DFT results

| formula | space group | system | method | distance from Ag to its nearest atom (in the bulk, charge +1) [Å] | Löwdin charge of Ag (in the bulk, charge +1) [e] |
|---|---|---|---|---|---|
| germanium (Ge) | Fd-3m | interstitial Ag at the perfect screw dislocation, Burgers vector 1/2⟨110⟩, line along ⟨110⟩, core structure: glide set, reconstructed with a double period, one defect per 16.1 Å of line | r2SCAN | 2.60 | 0.84 |